Computed values

Calculations on Hf₄TiZn (P4/mmm) with DFT-r2SCAN yield a magnitude of the Ti spin magnetic moment with spin-orbit coupling of 1.22 Bohr magnetons.
With r²SCAN+rVV10, we obtain for Rb₂Li₂PaTe₄ (C2/m) a magnitude of the Pa spin magnetic moment with spin-orbit coupling of 0.97 Bohr magnetons.
With r²SCAN+U, we obtain for Ba₂CeNpO₆ (Fm3̄m) a magnitude of the Np spin magnetic moment with spin-orbit coupling of 2.42 Bohr magnetons and a total spin magnetization with SOC of 2.86 μB per formula unit.
Calculations on Ti₂Co₂Ir₂ZnGa (P4̄m2) with DFT-r2SCAN yield a magnitude of the Co spin magnetic moment with spin-orbit coupling of 1.32 Bohr magnetons.
Calculations on Cr2IrAl2B2 (Cmmm) with DFT-r2SCAN yield a magnitude of the Cr spin magnetic moment with spin-orbit coupling of 0.40 Bohr magnetons and a total spin magnetization with SOC of 0.77 μB per formula unit.
Calculations on half-Heusler MnPtSn with DFT-r2SCAN yield a magnitude of the Mn spin magnetic moment with spin-orbit coupling of 4.08 Bohr magnetons and a total spin magnetization with SOC of 3.95 μB per formula unit.
Calculations on K₄AuO₄ (I4/m) with DFT-r2SCAN yield a magnitude of the Au spin magnetic moment with spin-orbit coupling of 0.17 Bohr magnetons, a magnitude of the O spin magnetic moment with spin-orbit coupling of 0.11 Bohr magnetons and a total spin magnetization with SOC of 0.71 μB per formula unit.
With r²SCAN+U, we obtain for Mg2FeTaO6 (P21/m) a magnitude of the Fe spin magnetic moment with spin-orbit coupling of 4.01 Bohr magnetons.